{"formula": "CaFe2Al8Si2", "sg": "Cmcm", "xc": "r2SCAN meta-GGA", "ρ_calc [g/cm^3]": 3.66, "decomposition energy (negative if stable) [meV/atom]": 50, "cohesive energy of the solid [eV per atom]": 4.03, "density of states at the Fermi level [per eV per atom]": 0.20}
{"formula": "InNb₃O₆", "sg": "P-62m, No. 189", "xc": "r2SCAN meta-GGA", "ρ_calc [g/cm^3]": 5.16, "decomposition energy (negative if stable) [meV/atom]": 191, "cohesive energy of the solid [eV per atom]": 6.20}
{"formula": "LaZrAs", "sg": "P4/nmm, No. 129", "xc": "r2SCAN meta-GGA", "ρ_calc [g/cm^3]": 6.71, "decomposition energy (negative if stable) [meV/atom]": 89, "cohesive energy of the solid [eV per atom]": 5.30, "density of states at the Fermi level [per eV per atom]": 0.44}
{"formula": "Li₁₇Zn₁₅N₁₆", "sg": "Cmm2, No. 35", "xc": "r2SCAN meta-GGA", "ρ_calc [g/cm^3]": 4.77, "decomposition energy (negative if stable) [meV/atom]": 23, "cohesive energy of the solid [eV per atom]": 2.99, "density of states at the Fermi level [per eV per atom]": 0.15}
{"formula": "HfTi₃C₄", "sg": "R-3m, No. 166", "xc": "DFT (PBEsol)", "ρ_calc [g/cm^3]": 7.32, "decomposition energy (negative if stable) [meV/atom]": 37, "density of states at the Fermi level [per eV per atom]": 0.15}
{"formula": "BaSr₂(AsO₄)₂", "sg": "R-3m, No. 166", "xc": "r2SCAN meta-GGA", "ρ_calc [g/cm^3]": 5.23, "decomposition energy (negative if stable) [meV/atom]": 10, "cohesive energy of the solid [eV per atom]": 5.13}
{"formula": "Ba5Sr2Cu2Bi", "sg": "Cmc21", "xc": "r²SCAN+rVV10", "ρ_calc [g/cm^3]": 4.62, "decomposition energy (negative if stable) [meV/atom]": 80, "cohesive energy of the solid [eV per atom]": 2.84, "density of states at the Fermi level [per eV per atom]": 0.55}
{"formula": "alpha-AgVO₃", "xc": "r2SCAN meta-GGA", "ρ_calc [g/cm^3]": 4.76, "decomposition energy (negative if stable) [meV/atom]": 5, "cohesive energy of the solid [eV per atom]": 5.06, "experiment": "AgVO3 (orthorhombic): density = 5200 kg/m³"}
{"formula": "MgTiTeO₆", "sg": "P312, No. 149", "xc": "r2SCAN meta-GGA", "ρ_calc [g/cm^3]": 4.90, "decomposition energy (negative if stable) [meV/atom]": 57, "cohesive energy of the solid [eV per atom]": 5.11}
{"formula": "Li₂Zr₇N₁₀", "sg": "C2/m, No. 12", "xc": "r2SCAN meta-GGA", "ρ_calc [g/cm^3]": 5.08, "cohesive energy of the solid [eV per atom]": 6.44}
{"formula": "MgCdPtO₄", "sg": "Cc, No. 9", "xc": "r2SCAN meta-GGA", "ρ_calc [g/cm^3]": 7.70, "decomposition energy (negative if stable) [meV/atom]": 19, "cohesive energy of the solid [eV per atom]": 4.33}
{"formula": "Ti₄C₃Sb₂", "sg": "P6₃/mmc, No. 194", "xc": "r²SCAN+rVV10", "ρ_calc [g/cm^3]": 5.79, "decomposition energy (negative if stable) [meV/atom]": 1, "cohesive energy of the solid [eV per atom]": 6.19, "density of states at the Fermi level [per eV per atom]": 0.18}
{"formula": "Al₃AsS₃", "sg": "C222₁, No. 20", "xc": "r²SCAN+rVV10", "ρ_calc [g/cm^3]": 2.72, "decomposition energy (negative if stable) [meV/atom]": 39, "cohesive energy of the solid [eV per atom]": 4.39}
{"formula": "Y7Pd2Au", "sg": "Cmc21", "xc": "r2SCAN meta-GGA", "ρ_calc [g/cm^3]": 6.22, "decomposition energy (negative if stable) [meV/atom]": 20, "cohesive energy of the solid [eV per atom]": 4.62, "density of states at the Fermi level [per eV per atom]": 0.94}
{"formula": "Rb2Hf5TaN9", "sg": "Cm", "xc": "r2SCAN meta-GGA", "ρ_calc [g/cm^3]": 8.80, "cohesive energy of the solid [eV per atom]": 6.53}
{"formula": "Y₆Sc₁₃Pt₄₅", "sg": "R3m, No. 160", "xc": "r2SCAN meta-GGA", "ρ_calc [g/cm^3]": 15.40, "decomposition energy (negative if stable) [meV/atom]": 51, "cohesive energy of the solid [eV per atom]": 6.31, "density of states at the Fermi level [per eV per atom]": 0.42}
{"formula": "V₂Fe", "sg": "I4/mmm, No. 139", "xc": "r2SCAN meta-GGA", "ρ_calc [g/cm^3]": 6.81, "decomposition energy (negative if stable) [meV/atom]": 2, "cohesive energy of the solid [eV per atom]": 4.76, "density of states at the Fermi level [per eV per atom]": 0.67}
{"formula": "Sr₂BiRuO₆", "sg": "C2/m, No. 12", "xc": "r2SCAN meta-GGA", "ρ_calc [g/cm^3]": 6.75, "decomposition energy (negative if stable) [meV/atom]": 35, "cohesive energy of the solid [eV per atom]": 4.95}
{"formula": "CrB-type YCo", "xc": "r2SCAN meta-GGA", "ρ_calc [g/cm^3]": 5.87, "decomposition energy (negative if stable) [meV/atom]": 17, "cohesive energy of the solid [eV per atom]": 4.52, "density of states at the Fermi level [per eV per atom]": 0.26}
{"formula": "K2MgGeTe4", "sg": "I-42m", "xc": "r²SCAN+rVV10", "ρ_calc [g/cm^3]": 4.37, "decomposition energy (negative if stable) [meV/atom]": -28, "cohesive energy of the solid [eV per atom]": 3.07}
{"formula": "MgSb₂Te₂", "sg": "R-3m, No. 166", "xc": "r²SCAN+rVV10", "ρ_calc [g/cm^3]": 6.01, "cohesive energy of the solid [eV per atom]": 2.78, "density of states at the Fermi level [per eV per atom]": 0.487}
{"formula": "Sc₂CBr", "sg": "P6₃/mmc, No. 194", "xc": "r2SCAN meta-GGA", "ρ_calc [g/cm^3]": 4.44, "decomposition energy (negative if stable) [meV/atom]": -17, "cohesive energy of the solid [eV per atom]": 5.44, "density of states at the Fermi level [per eV per atom]": 0.57}
{"formula": "wurtzite InN", "sg": "P6₃mc, No. 186", "xc": "r²SCAN+rVV10", "ρ_calc [g/cm^3]": 6.92, "decomposition energy (negative if stable) [meV/atom]": -128, "cohesive energy of the solid [eV per atom]": 3.87, "experiment": "density = 6810 kg/m³ (wurtzite, 300 K), cohesive energy = 3.86 eV per atom (heats of formation)"}
{"formula": "ScTi₂Al₃", "sg": "Cmmm, No. 65", "xc": "DFT (PBEsol)", "ρ_calc [g/cm^3]": 3.66, "decomposition energy (negative if stable) [meV/atom]": 46, "density of states at the Fermi level [per eV per atom]": 1.00}
{"formula": "PbLaRhTiO6", "sg": "R3", "xc": "r2SCAN meta-GGA", "ρ_calc [g/cm^3]": 8.06, "cohesive energy of the solid [eV per atom]": 5.84}
{"formula": "NaCo₈Al₆Bi₂", "sg": "P4/mmm, No. 123", "xc": "r2SCAN meta-GGA", "ρ_calc [g/cm^3]": 7.19, "cohesive energy of the solid [eV per atom]": 4.10, "density of states at the Fermi level [per eV per atom]": 0.285}
{"formula": "MoTeF10", "sg": "P21", "xc": "r²SCAN+rVV10", "ρ_calc [g/cm^3]": 3.94, "decomposition energy (negative if stable) [meV/atom]": 17, "cohesive energy of the solid [eV per atom]": 3.96}
{"formula": "LaCuOSe", "sg": "P4/nmm", "xc": "r2SCAN meta-GGA", "ρ_calc [g/cm^3]": 6.81, "decomposition energy (negative if stable) [meV/atom]": -41, "cohesive energy of the solid [eV per atom]": 5.52}
{"formula": "Na₆Mg₇Pt₁₆", "sg": "Fm-3m, No. 225", "xc": "r2SCAN meta-GGA", "ρ_calc [g/cm^3]": 11.00, "decomposition energy (negative if stable) [meV/atom]": 222, "cohesive energy of the solid [eV per atom]": 4.20, "density of states at the Fermi level [per eV per atom]": 0.39}
{"formula": "BaPd7ClF15", "sg": "Pm", "xc": "r²SCAN0", "ρ_calc [g/cm^3]": 5.46, "decomposition energy (negative if stable) [meV/atom]": 54}
{"formula": "La₂Au₅Ge₃", "sg": "Ibam, No. 72", "xc": "r2SCAN meta-GGA", "ρ_calc [g/cm^3]": 11.55, "decomposition energy (negative if stable) [meV/atom]": 6, "cohesive energy of the solid [eV per atom]": 4.30, "density of states at the Fermi level [per eV per atom]": 0.40}
{"formula": "RbNbSe₂", "sg": "R3m, No. 160", "xc": "r²SCAN+rVV10", "ρ_calc [g/cm^3]": 5.88, "decomposition energy (negative if stable) [meV/atom]": 62, "cohesive energy of the solid [eV per atom]": 4.39}